First-principles data

formula, space group, method, result
cubic Pb₂MgReO₆, Fm3̄m, r²SCAN, volume 12.6 Å³ per atom
MgZn2-type ZrRe₂, -, GGA-PBE, formation energy -0.36 eV per atom
ScPdP, F-43m, r2SCAN+rVV10, formation energy -1.13 eV per atom
CsAuS3, P21/c, r2SCAN+rVV10, net magnetic moment 0.00 μB per atom